Within PBE+D3(BJ), HfSnS₂Se₂ in Pm, No. 6 is found to have a formation energy of -0.92 eV/atom. HfZrWNb₂N₅ in Imm2, No. 44 was studied in DFT-PBE, where its formation energy equals -1.08 eV/atom. Within r2SCAN+D3(BJ), CaPbF₄ in P4/nmm, No. 129 is found to have a formation energy of -3.25 eV/atom. Within r2SCAN+rVV10, Al₆N₅As in R32, No. 155 is found to have a formation energy of -0.82 eV/atom. Within PBE+D3, Au₃CuSn₄ in P2/m, No. 10 (remark: doubtful: it includes the strain energy of another functional's geometry) is found to have a formation energy of -0.11 eV/atom. Within SevenNet-0+D3(BJ) (machine-learned potential), SiO₂ (silicon(IV) oxide) in P1, No. 1 is found to have a formation energy of -2.80 eV/atom. As measured, SiO2 (α-quartz, P3121) has a formation enthalpy of -911 kJ/mol, or -3.15 eV/atom (298 K). RuIr₃GeSi₃ in R3, No. 146 was studied in DFT (LDA), where its formation energy equals -0.49 eV/atom. ZrSiN₂O in Cc, No. 9 was studied in DFT-r2SCAN, where its formation energy equals -2.04 eV/atom. Within PW91, Cd₅HgTe₆ in C2/m, No. 12 (remark: doubtful: it includes the strain energy of another functional's geometry) is found to have a formation energy of -0.25 eV/atom. TaTi₂PdSi₄ in Pmmm, No. 47 was studied in PET-OMat-S (machine-learned potential), where its formation energy equals -0.39 eV/atom. In₄SeS₃ in P3m1, No. 156 was studied in PET-OMat-S+D3(BJ) (machine-learned potential), where its formation energy equals -0.57 eV/atom. Within DFT-PBE, Mo₂Ta₂CN₃ in P3m1, No. 156 is found to have a formation energy of -0.63 eV/atom. Within SCAN, TaNbW2 in C2/m (C2/m order with 67% unlike pairs) (remark: doubtful: it includes the strain energy of another functional's geometry) is found to have a formation energy of -0.04 eV/atom. Within SevenNet-0 (machine-learned potential), Cu₃Mn₃PSb₂ in P3m1, No. 156 is found to have a formation energy of 0.11 eV/atom. Within RPBE, CdC2Se2 in Pc (remark: doubtful: it includes the strain energy of another functional's geometry) is found to have a formation energy of 0.96 eV/atom. Zr₂Rh₄AlBi in R3̄m, No. 166 was studied in DFT-r2SCAN, where its formation energy equals -0.80 eV/atom.